Crystal & Space group & Functional & Seebeck coefficient with 10¹⁹ electrons per cm³ at 600 K by AMSET [μV/K] & Rate at which polar phonons scatter electrons in the pure crystal at 600 K [per ps] \\
\hline
bismuth indium telluride Bi$_{3}$InTe$_{6}$ & R3m, No. 160 & AMSET without the carriers' screening of phonons (r²SCAN's bands fitted to HSE06's, with spin-orbit coupling) & -155 & 74.6 \\